{"formula": "VMo₂ (001)", "sg": "C2/m, no. 12", "case": "13.1 Å film", "xc": "r2SCAN+rVV10", "surface energy γ [J/m2]": 3.32}
{"formula": "Pb₇S₅Se₂ (100)", "sg": "P1̄, no. 2", "case": "8.2 Å film", "xc": "SevenNet-l3i5 (machine-learned potential)", "surface energy γ [J/m2]": 0.27}
{"formula": "AgH₃NBr (010)", "sg": "P2₁/m, no. 11", "case": "8.9 Å film", "xc": "DFT (r2SCAN)", "surface energy γ [J/m2]": 0.13}
{"formula": "Mg₂Cd₂HgS₅ (010)", "sg": "Cm, no. 8", "case": "8.2 Å film", "xc": "DFT (PBEsol)", "surface energy γ [J/m2]": 0.46}